Calculated properties

Crystal  Symmetry  Method  Result
orthorhombic InGaB6Sb8  #38  GGA-PBE  mean distance from Ga to its 4 nearest neighbours 2.615 Å
InGa3Al4P6As2  Pm  GGA-PBEsol  mean distance from Ga to its 4 nearest neighbours 2.391 Å; mean distance from In to its 4 nearest neighbours 2.511 Å
monoclinic In2Al2GaAs4Sb  #8  r²SCAN  mean distance from Ga to its 4 nearest neighbours 2.492 Å; mean distance from Al to its 4 nearest neighbours 2.535 Å
InGaAl4B2P8  Pm  GGA-PBE  mean distance from Ga to its 4 nearest neighbours 2.336 Å; mean distance from In to its 4 nearest neighbours 2.532 Å
monoclinic InGa2Al2AsSb4  #5  r²SCAN  mean distance from Ga to its 4 nearest neighbours 2.623 Å; mean distance from In to its 4 nearest neighbours 2.794 Å
monoclinic Al2Ga2PAs2Sb  #8  GGA-PBEsol  mean distance from Ga to its 4 nearest neighbours 2.465 Å; mean distance from Al to its 4 nearest neighbours 2.505 Å
monoclinic BaSrGa8  #12  GGA-PBE  mean distance from Ga to its 4 nearest neighbours 2.677 Å
monoclinic Ga4P3As  #8  GGA-PBEsol  mean distance from Ga to its 4 nearest neighbours 2.379 Å
orthorhombic Ga2BAs3  #36  GGA-PBEsol  mean distance from Ga to its 4 nearest neighbours 2.459 Å
monoclinic In2AlGaN4  #6  GGA-PBE  mean distance from Ga to its 4 nearest neighbours 2.014 Å; mean distance from Al to its 4 nearest neighbours 1.958 Å
In3AlGa2S3Se3  Cm  PBE+D3(BJ)  mean distance from Ga to its 4 nearest neighbours 2.504 Å; mean distance from Al to its 4 nearest neighbours 2.462 Å
triclinic Y2Al3GaN6  #1  GGA-PBEsol  mean distance from Ga to its 4 nearest neighbours 1.952 Å